DFT results

Within PET-OMat-S+D3(BJ) (machine-learned potential), Mg2HgCdSe4 in P31m is found to have a formation enthalpy of -0.8 eV per atom. Cd5Se4Te in R3m was studied in BEEF-vdW (remark: doubtful: it includes the strain energy of another functional's geometry), where its formation enthalpy equals -0.6 eV per atom. Within rVV10, triclinic C<sub>7</sub>H<sub>7</sub>NO<sub>3</sub>Se in #2 is found to have a formation enthalpy of -0.2 eV per atom. Within r²SCAN, Cs3MoO8 in I-42m is found to have a formation enthalpy of -1.3 eV per atom.